Crystal; Space group; Theory; Formation energy [eV/atom]
tetragonal zinc antimonate; P4_2/mnm; r2SCAN+D3; -1.65